Computed values

the hcp nickel (10-10) surface in P6₃/mmc (12.9 Å thin film) was studied in DFT-PBE, where its magnetic moment equals 0.6 Bohr magnetons per atom. Within DFT-PBEsol, the iron monoboride (001) surface in Pnma (4.0 Å thin film) is found to have a magnetic moment of 1.0 Bohr magnetons per atom. Within DFT-PBE, the (010) surface of FeCoB2 in Amm2 (8.6 Å film) is found to have a magnetic moment of 0.4 Bohr magnetons per atom. the fct iron platinum (110) surface (7.6 Å thin film) was studied in WC, where its magnetic moment equals 1.7 Bohr magnetons per atom. Within DFT (LDA), a (100)-oriented film of Co₂Ru (~9 Å slab cut parallel to {10-12} of the hexagonal parent structure, with Rh occupying the outermost Co sites) is found to have a magnetic moment of 0.7 Bohr magnetons per atom. Within BLYP, the CoFe₄ (110) surface in I4/m (13.5 Å thin film) is found to have a magnetic moment of 2.5 Bohr magnetons per atom. Within AM05, Mn6AlGaC2 in Fm-3m is found to have a magnetic moment of 0.8 Bohr magnetons per atom. the rutile vanadium(IV) oxide (100) surface in P4₂/mnm (11.3 Å thin film) was studied in revPBE, where its magnetic moment equals 0.3 Bohr magnetons per atom. the Ni₃Pt₂ (100) surface in C2/m (7.5 Å thin film) was studied in DFT-PBEsol, where its magnetic moment equals 0.6 Bohr magnetons per atom. CoIrMo₆ in Pm-3 was studied in SCAN, where its magnetic moment equals 0.3 Bohr magnetons per atom. the CoFe (110) surface in Pm-3m (7.9 Å thin film) was studied in DFT-PBEsol, where its magnetic moment equals 2.2 Bohr magnetons per atom. the iron dichloride (100) surface in P4₂/mnm (8.9 Å thin film) was studied in DFT-PBE (remark: not the ground state), where its magnetic moment equals 1.3 Bohr magnetons per atom. CoMnMo₈Ni₄Pt₂ in I4/mmm was studied in DFT (r2SCAN), where its magnetic moment equals 0.1 Bohr magnetons per atom. Within DFT-PBE, a (100)-oriented film of CoGeRuSi (~14 Å thick, indexed on the ordered crystal's axes, outermost Ge replaced by Pd) is found to have a magnetic moment of 0.3 Bohr magnetons per atom. Within DFT (LDA), Ni2TaCo6Al3 in Pmm2 is found to have a magnetic moment of 0.3 Bohr magnetons per atom. Within DFT (r2SCAN), a (001) film of FeMoSi2 (about 9 Å thick (on the ordered crystal's own axes)) is found to have a magnetic moment of 0.7 Bohr magnetons per atom.